According to the Wannier-Mott model (on r²SCAN's masses and permittivity), BaGeN2 [Cmce] (remark: by the Wannier-Mott model) has a calculated electron–hole binding energy counted in the optical gap E_opt of 0.13 eV.
According to r²SCAN+U+rVV10, CdMnWI7 [C2] has a mean atomic volume of 36.6 Å³ per atom.
According to DFT-HSE06, potassium lutetium sulfide (KLuS2) [P6_3/mmc] has a calculated smallest direct band-gap energy Eg,dir of 4.03 eV.
According to r²SCAN+rVV10, LuAgCdTe3 [R3m] has a mean atomic volume of 31.8 Å³ per atom.
According to DFT-PBEsol, Bi4O5Se [C2/m] has a heat of formation of -1.10 eV/atom.
According to vdW-DF-cx, Lu2H2TeSe [P3m1] has a mean atomic volume of 16.5 Å³ per atom.
At the DFT-r2SCAN level, Cs2GaAlH4 [Pmma] shows a ρ of 3.28 g cm⁻³, an energy relative to competing phases of 22 meV atom⁻¹ and an energy of cohesion of 2.43 eV/atom.
According to r²SCAN+rVV10, Rb2Te5 [C2/m] has a total magnetic moment per atom of 0.00 μB/atom.